Simulation summary

compound; system; functional; Si-Ge distance (bond to the leaving group) [Å]
first intermediate in the aqueous cleavage of the Si-Ge bond of Si(OH)2-Ge on an edge of a ten-atom cage cut from silicon and capped with H, as on a (100) face, with Si elsewhere (a cluster model of SiGe) by water; "3 further explicit waters, in pure water, associative path; at this point: adduct"; B3LYP-D4/C-PCM; 2.541